bare (100) face of TiN vs. amorphous SiO$_2$ with 4.1 OH per nm², initial uptake of tetrakis(dimethylamido)molybdenum after the inhibitor butanethiol (100 Pa; a layer with a one-molecule gap in each cell wherever it stays), precursor pressure of 10 Pa
functional: transition-state theory on optB88-vdW//r²SCAN+rVV10 (no better than guessing on published processes)
remark: r2SCAN+rVV10 missed its lab check on sticking probabilities; first steps on ideal surfaces, not a film's selectivity; one patch of a glass that a learned potential made; the slab has a lower form; this approach missed its lab check on selectivity; uptake on SiO2 may be too high; uptake on TiN(100) is rough
log10 of the uptake rate on TiN(100) over that on SiO2 (150 °C): -47.9
log10 of the uptake rate on TiN(100) over that on SiO2 (250 °C): -40.8
log10 of the uptake rate on TiN(100) over that on SiO2 (350 °C): -36.0